According to DFT-PBEsol, PbCdSn2TeSe3 in Pmmm has a volume of 27 Å³ per atom.

According to rev-vdW-DF2, ScOCl in #59 has a volume of 19 Å³ per atom.

At the PET-OMAD-S (machine-learned potential) level, Ge6Se5Te in #12 shows a volume of 22 Å³ per atom.

At the SevenNet-0 (machine-learned potential) level, MgSiSe3 in R-3 shows a volume of 22 Å³ per atom.